## amorphous oxide with a metal composition of In:Ga:Zn = 2:2:1, O atom (bonded to 2 In and 1 Ga; 3.82 Å from the defect) at interstitial H (charge +1; as a hydroxyl; nearest metals Ga at 2.4 Å, In at 2.5 Å, Ga at 2.7 Å, Ga at 2.8 Å and In at 3.2 Å)
HSE06 on r2SCAN geometries results
remark: such values missed their lab check; a learned potential made the glass
¹⁷O C_Q: 4.63 MHz

## CPbTi$_{2}$ (P6$_{3}$/mmc, #194), (0001) top surface, current in that plane and perpendicular to [11-20], single crystal with fully diffuse surfaces
r2SCAN + a Boltzmann size-effect model results
remark: not checked against measurements; its bulk resistivity comes from a calculation that missed its lab check
resistivity at 295 K for a film thickness of 5 nm: 18.7 uOhm cm
resistivity at 295 K for a film thickness of 10 nm: 16.6 uOhm cm
resistivity at 295 K for a film thickness of 20 nm: 15.6 uOhm cm

## gas-phase ion-pair formation e⁻ + HfCl4(PMe3) → HfCl3(PMe3)⁺ + Cl⁻ + e⁻
ωB97M-V//ωB97X-D3(BJ) results
remark: not checked against measurements
0 K thermochemical limit for the reaction: 7.04 eV

## single Zn-for-Si substitution 2.5 Å under the mixed Ni–Si termination of NiSi(111), axes b < a < c
BEEF-vdW on rescaled rev-vdW-DF2 geometries results
remark: the same calculation in rev-vdW-DF2 missed its lab check on pure metals
E$_{sub}$ (Zn replacing Si, solid Zn and Si as references): 0.72 eV
segregation energy relative to the equivalent site 4.9 Å below the surface (negative if this site is favored): 0.13 eV

## homogeneous gas-phase silylation step SiCl$_{4}$ + SiHCl$_{3}$ → Si$_{2}$Cl$_{6}$ + HCl
ωB97X-D3(BJ) results
Si-Si distance (new bond in the first product): 2.31 Å
Si-Si Mayer bond order (new bond in the first product): 0.90
q$_{Hirshfeld}$(Si) at the reaction site in the first product: 0.24 e
distance between the newly bonded H and Cl atoms in the second product: 1.28 angstrom
Mayer bond order (MBO) of the newly formed H–Cl bond in the second product: 0.99

## single Mo adatom on a free-standing pristine GaS monolayer, where it lands, in a periodic sheet of 64 atoms
HSE06+rVV10 on r2SCAN+rVV10 geometries results
top filled electronic level, measured from the vacuum level on the side where the atom sits: -4.21 eV
ε$_{LUMO}$ relative to E$_{vac}$ on the atom's side: -3.60 eV

## monoclinic hafnium oxide (P2$_{1}$/c, #14), P$_\text{O}$, on the 4e site with 3 Hf + 1 O neighbours at a mean 2.19 Å, with the pure elements as reservoirs
r2SCAN with HSE06 band edges results
remark: not checked against measurements
defect formation energy at mid-gap: 7.93 eV
ground-state defect charge for E$_{F}$ − E$_{V}$ = E$_{g}$/2: 1 e

## gaseous Fe(C4H6)(CO), name: (butadiene)(carbonyl)iron
B2GP-PLYP-D3(BJ)//ωB97X-D3(BJ) results
remark: not checked against measurements; the double hybrid and the other functionals disagree; spin-contaminated
adiabatic electron affinity E$_{ea}$: 0.13 eV

## gaseous AlMe(OiPr), name: isopropoxo(methyl)aluminium
binary-encounter-Bethe (BEB) theory on Hartree-Fock orbitals with an ωB97M-V threshold results
remark: not checked against measurements
total electron-impact ionization cross section at 50 eV: 14.7 Å²
total electron-impact ionization cross section at 70 eV: 15.5 Å²
total electron-impact ionization cross section at 100 eV: 15.0 Å²
total electron-impact ionization cross section at 200 eV: 11.9 Å²
total electron-impact ionization cross section at 500 eV: 6.92 Å²
total electron-impact ionization cross section at 1000 eV: 4.18 Å²

## dimolybdenum carbide (Pbcn, #60), Ni$_\text{C}$
optB86b-vdW on r2SCAN geometries results
remark: not checked against measurements
dissolution energy of Ni with bulk Ni and diamond as reference states: 3.79 eV

## a-Al$_{2}$O$_{3}$ (7.2 OH/nm²), reaction Ru(tmm)(CO)3 → Ru(tmm)(CO)2* + CO (Ru(tmm)(CO)3 = tricarbonyl(trimethylenemethane)ruthenium) at a full inhibitor layer of acetylacetone (enol) (bound by Hacac + OH* → C5H7O2* + H2O; 3.6 per nm²), 1.11 nm² cell, gas at 10 Pa
transition-state theory on optB88-vdW//r2SCAN+rVV10 results
remark: not checked against measurements; a higher saddle may lie on the way; a surface atom is drawn up, over an unknown barrier; an unconfirmed saddle; one patch of a glass that a learned potential made; the slab has a lower form; with estimated vibrations
log10 of the first-order rate constant for reaction of the adsorbed species, in s⁻¹, at 250 °C: -11.1

## tetragonal (P42/nmc) Hf0.5Zr0.5O2 with Ti on 6.25% of the cation sites, clamped to the polar phase's (111) plane at +3% biaxial strain, in its own lowest orientation, one quasi-random Hf15Zr15Ti2O64 cell
r2SCAN+rVV10 results
remark: not checked against measurements; the tetragonal cell is distorted, and is tetragonal only on average
smallest of the three pseudocubic lattice parameters: 5.083 angstrom
intermediate pseudo-cubic cell parameter: 5.105 angstrom
long-axis lattice parameter of the pseudocubic cell: 5.262 angstrom

## gas-phase dissociation HfMe3 → HfMe2 + CH3
ωB97M-V//ωB97X-D3(BJ) results
remark: not checked against measurements; the spin-orbit correction may lower a closed shell slightly too much
bond cleavage energy at 0 K: 3.06 eV

## GaN:Hf with compensating cation vacancies, layered hexagonal with the layers fixed flat, cation-site fractions 12.5% Hf and 4.17% vacant, stress-free, one quasi-random Ga40Hf6N48 cell
DFT-LDA results
remark: not checked against measurements
total energy relative to the wurtzite structure: 298.0 meV per formula unit

## alpha-gallium nitride, Ge$_\text{N}$, charge 0, spin 1/2, about C1 symmetry, nucleus: N with 4 Ga at 1.93 to 1.97 Å, 3.27 Å from the atom with the most spin
r2SCAN on HSE06 geometries results
remark: in a test radical the isotropic part was over 25% off the all-electron value
¹⁴N isotropic hyperfine coupling constant: 13.8 MHz
axial part b of the ¹⁴N hyperfine interaction (A∥ = a$_{iso}$ + 2b): 3.86 MHz

## β-silicon nitride (P6$_{3}$/m, #176), Ta$_\text{i}$, charge 0, spin 1/2, about S6 symmetry, nucleus: Si with 4 N at 1.72 to 1.74 Å, 4.55 Å from the atom with the most spin, mean of 6 alike
HSE06 hybrid DFT results
remark: the isotropic part lacks core polarization
weakest principal silicon-29 hyperfine coupling: 0.33 MHz
²⁹Si principal hyperfine coupling constant (intermediate in magnitude): 0.78 MHz
silicon-29 hyperfine interaction along the principal axis of strongest coupling: 0.97 MHz

## amorphous indium gallium oxide with an atomic In:Ga ratio of 3:1, O atom (neighbours Ga at 1.86 Å (which has 3 O), In at 2.21 Å (6 O), In at 2.27 Å (5 O); 3.04 Å from the defect) at an O vacancy (charge +1; the missing O was bonded to 2 In and 1 Ga; nearest metals Ga at 1.8 Å, In at 2.5 Å, In at 2.6 Å, Ga at 2.9 Å and In at 3.6 Å)
LAK on r2SCAN geometries results
remark: not checked against measurements; a learned potential made the glass; it may ionize in a larger cell; this form is never the stable one in HSE06
¹⁷O a$_{iso}$: -46.9 MHz
smallest-magnitude principal value of the ¹⁷O hyperfine tensor: -34.9 MHz
principal ¹⁷O HFCC (middle in magnitude): -35.6 MHz
¹⁷O hyperfine principal value (largest in magnitude): -70.1 MHz

## ruthenium (P6$_{3}$/mmc, #194), I$_{1}$ stacking fault on (0001), under 2% compressive biaxial strain in the plane
r2SCAN meta-GGA results
remark: rough
expansion normal to the fault plane: 0.03 angstrom

## graphite(0001) slab, one impact of a neutral 36 eV Ar atom, incident along the normal, aimed at a point 0.1 Å from the middle of the widest gap between the top atoms, on a line that passes 1.32 Å from C at the top and 1.36 Å from C at the top, slab at 0 K
r2SCAN molecular dynamics results
remark: one trajectory, not a mean
E$_{kin}$ of the remaining atoms at the final time step (198 fs): 15.37 eV
potential energy change at the end of the simulation (198 fs): 9.20 eV
time-integrated power lost through damping to the surrounding solid at the end of the 198 fs trajectory: 7.43 eV

## monoclinic zirconia, H$_\text{i}$-Cl$_\text{O}$ pair, charge +2, on the O site with 3 Zr at 2.05 to 2.16 Å
r2SCAN meta-GGA results
remark: such values missed their lab check, which had only other elements
initial-state ΔBE(Zr 3d) vs. defect-free crystal (single atom at r = 1.9 Å from defect center): 0.58 eV
initial-state ΔBE(Zr 3d) vs. defect-free crystal (single atom at r = 2.4 Å from defect center): 0.56 eV
initial-state ΔBE(Zr 3d) vs. defect-free crystal (single atom at r = 2.9 Å from defect center): 0.48 eV
initial-state ΔBE(Zr 3d) vs. defect-free crystal (single atom at r = 3.1 Å from defect center): 0.58 eV
initial-state ΔBE(Zr 3d) vs. defect-free crystal (single atom at r = 4.2 Å from defect center): 0.43 eV
initial-state ΔBE(Zr 3d) vs. defect-free crystal (single atom at r = 4.5 Å from defect center): 0.27 eV

## the gas-phase abstraction MoO2Br2 + CH3 → MoO2Br + CH3Br
transition-state theory with Eckart tunneling on ωB97M-V//ωB97X-D3(BJ) results
remark: not checked against measurements
log10 rate constant (cm3 molecule-1 s-1, 100 °C, high-P limit): -19.4
log10 rate constant (cm3 molecule-1 s-1, 200 °C, high-P limit): -18.1
log10 rate constant (cm3 molecule-1 s-1, 300 °C, high-P limit): -17.2
log10 rate constant (cm3 molecule-1 s-1, 400 °C, high-P limit): -16.5

## Al$_{2}$O$_{3}$/Si(001) stack, Al atom (bonded to 5 O at 1.76 to 1.97 Å; 1.9 Å from the defect's centre; 2.1 Å into the amorphous Al2O3 from the interface) at an O vacancy (charge 0; 0.2 Å into the amorphous Al2O3 from the interface) in a stack
HSE06 ΔSCF results
remark: atoms' shifts narrowly missed their lab check; one small model of the interface; includes a wider rearrangement of the stack; the frozen core made Al's shifts 12% off in test molecules
aluminum 2p binding energy minus its average over the interior of the amorphous Al$_{2}$O$_{3}$ lacking the defect: -0.27 eV

## the reaction Mo((CH3)3CN)(N(CH3)2)* → Mo(N(CH3)2)* + (CH3)3CN* on Si-terminated hexagonal MoSi2(10-11)
r2SCAN+rVV10//rev-vdW-DF2 results
remark: the same calculation in rev-vdW-DF2 missed its lab check; the saddle has no imaginary mode on a rigid slab
activation energy from the adsorbed reactant: 0.40 eV

## bare Cu(111), reaction [C4H9O3P]H* + Hf(OtBu)4 → [C4H9O3P]Hf(OtBu)3* + tBuOH (Hf(OtBu)4 = tetrakis(tert-butoxo)hafnium) at a full inhibitor layer of butylphosphonic acid (bound by BuPO3H2 → PC4H10O3* + ½ H2; 5.4 per nm²), less one molecule per cell,, 1.48 nm² cell
rev-vdW-DF2//r2SCAN+rVV10 results
remark: not checked against measurements; a higher saddle may lie on the way; an unconfirmed saddle; the reference layer relaxed to a lower form
transition-state level, with the zero of energy at the separated reactants: 2.53 eV
energy barrier with respect to the adsorbed state: 3.19 eV